Formula & Space group & Functional & Result & measured \\
\hline
trigonal BaCoS₂O₈ & P3̄, #147 & r2SCAN+U & D_calc 4.00 g/cm³; formation energy ΔEcp relative to the most competing phases 14 meV atom⁻¹ & - \\
rhombohedral GaPdO₂ & R3̄m, #166 & DFT (r2SCAN) & D_calc 7.66 g/cm³; formation energy ΔEcp relative to the most competing phases 21 meV atom⁻¹; E_coh per atom 4.58 eV per atom; DOS at the Fermi level 0.11 per eV per atom & - \\
tetragonal BiAl₂Sb & I4̄2d, #122 & r2SCAN+rVV10 & D_calc 5.24 g/cm³; formation energy ΔEcp relative to the most competing phases 14 meV atom⁻¹; E_coh per atom 3.31 eV per atom & - \\
trigonal Mo₂Al₂BiSmO₁₂ & P3̄, #147 & r2SCAN+U & D_calc 6.06 g/cm³; formation energy ΔEcp relative to the most competing phases 75 meV atom⁻¹ & - \\
trigonal Ti₇Mg₁₄O₁₂N₉ & P3̄m1, #164 & DFT (r2SCAN) & D_calc 4.16 g/cm³; formation energy ΔEcp relative to the most competing phases 6 meV atom⁻¹; E_coh per atom 5.65 eV per atom; DOS at the Fermi level 0.14 per eV per atom & - \\
Ca3Ag4I10 & C2/m & DFT (r2SCAN) & D_calc 4.59 g/cm³; formation energy ΔEcp relative to the most competing phases 24 meV atom⁻¹; E_coh per atom 2.89 eV per atom & - \\
tetragonal CuGeSiBAs₄ & I4̄, #82 & DFT (r2SCAN) & D_calc 5.16 g/cm³; formation energy ΔEcp relative to the most competing phases 72 meV atom⁻¹; E_coh per atom 3.79 eV per atom & - \\
orthorhombic PdYGe₂ & Cmcm, #63 & r2SCAN+rVV10 & D_calc 7.38 g/cm³; E_coh per atom 5.01 eV per atom; DOS at the Fermi level 0.29 per eV per atom & - \\
Gd2Zr2O7 & Fd-3m & DFT (r2SCAN) & D_calc 6.85 g/cm³; formation energy ΔEcp relative to the most competing phases 19 meV atom⁻¹; E_coh per atom 7.32 eV per atom & - \\
tetragonal ThYN₂ & I4₁/amd, #141 & r2SCAN+rVV10 & D_calc 9.07 g/cm³; formation energy ΔEcp relative to the most competing phases 25 meV atom⁻¹; E_coh per atom 6.94 eV per atom; DOS at the Fermi level 0.27 per eV per atom & - \\
ThSi2-type barium digermanide & I4₁/amd, #141 & DFT (r2SCAN) & D_calc 5.54 g/cm³; formation energy ΔEcp relative to the most competing phases 49 meV atom⁻¹; E_coh per atom 3.84 eV per atom; DOS at the Fermi level 0.37 per eV per atom & density 5.6 g/cm³ (alpha-ThSi2 type, high-pressure phase, measured density) \\
cubic Nb₆SiSb & Pm3̄, #200 & DFT (r2SCAN) & D_calc 8.37 g/cm³; formation energy ΔEcp relative to the most competing phases 66 meV atom⁻¹; E_coh per atom 6.09 eV per atom; DOS at the Fermi level 1.16 per eV per atom & - \\